Relaxed structures from a DFT study of a free-standing 0.43 nm diameter [001] nanowire of Al3Ti (I4/mmm); D022 structure, 8 atoms per repeat

They can include metastable forms, forms that only their symmetry keeps from distorting, and reference structures, such as a clean host or a free molecule. Many lattices were held, and may come from another functional.

A wire (6 Al and 2 Ti atoms), relaxed in PBEsol:
8
Lattice="8.5557 0 0 0 13.7 0 0 -6.85 11.8645" pbc="T F F"
Al 2.14 2.509 5.032
Al 6.439 2.554 4.987
Ti 0.027 4.331 5.007
Al 4.275 4.24 5.071
Al 8.554 2.609 6.789
Al 6.417 4.324 6.849
Ti 4.299 2.52 6.858
Al 2.163 4.314 6.864

A wire (6 Al and 2 Ti atoms, spin-polarized), relaxed in r2SCAN:
8
Lattice="8.5557 0 0 0 13.7 0 0 -6.85 11.8645" pbc="T F F"
Ti 0 4.005 4.703
Al 2.48 2.511 5.127
Al 6.076 2.511 5.127
Al 4.278 4.734 5.489
Al 0 2.116 6.375
Al 1.798 4.339 6.737
Al 6.758 4.339 6.737
Ti 4.278 2.845 7.161
